First-principles data

an N vacancy in the near-interface region of Si$_3$N$_4$ on polar-face Al$_{0.25}$Ga$_{0.75}$N (interface 2 between Al$_{0.25}$Ga$_{0.75}$N (N face, (000$\bar{1}$)) and amorphous Si$_3$N$_4$, 5.3 Å into the Si$_3$N$_4$, 3 Si nearest neighbours) was studied in HSE06 (remark: one site in one model; a metastable level; includes a wider rearrangement of the stack; not converged with the cell's size; this method missed its lab check; includes rebonding), where its vertical trap level above E$_V$ of Al$_{0.25}$Ga$_{0.75}$N, charge state +2 → +3 equals 0.58 eV, its E$_{rel}$ (q: +2 → +3, after the vertical transition) equals 1.62 eV and its offset ΔQ of the potential energy minima in the configuration coordinate diagram, +3/+2 equals 13.1 amu^½ Å.